Compound	Symmetry	Method	Lanthanum electric field gradient (V_zz) [×10²¹ V/m²]	Lanthanum electric field gradient (EFG) asymmetry parameter	Magnitude of the La quadrupole coupling constant [MHz]	Maximum lanthanum nuclear quadrupole resonance (NQR) frequency [MHz]	Palladium electric field gradient (V_zz) [×10²¹ V/m²]	Palladium electric field gradient (EFG) asymmetry parameter
La2PdZn3Ga4	P-4m2	DFT-r2SCAN	4.06	0.69	20.2	4.12	-1.29	0.00